First-principles data

Within DFT (PBEsol), calcium pyrovanadate (Ca2V2O7) (C2/m, No. 12) is found to have a bulk modulus of 77 GPa.

Within DFT (PBEsol), potassium bromoplatinite (K2PtBr4) (P4/mmm, No. 123) is found to have a volume of 33.1 Å³/atom.

Within DFT (PBEsol), the (001) surface plane of In3SnBi (C2/m, No. 12) (10.6 Å slab) is found to have a mean distance to the nearest neighbour of 3.146 Å, a distance between the film's outermost nuclei of 9.514 Å and a shortest distance between two atoms of 3.134 Å.

The (11-20) surface plane of HgGeSe (P3m1, No. 156) (9.8 Å slab) was studied in DFT (PBEsol), where its electron affinity equals 3.96 eV.